DFT results

When cubic Ga₃Au (space group Pm3̄n) (under an applied pressure of 5 GPa) is calculated with PBEsol, the atomic volume is 16.6 Å³/atom. We ran MACE-MPA-0 (machine-learned potential) on Mn3Fe3GaGe (space group P4mm) (+0.75% biaxial strain in the (001) plane) and found that its atomic volume is 12.5 Å³/atom.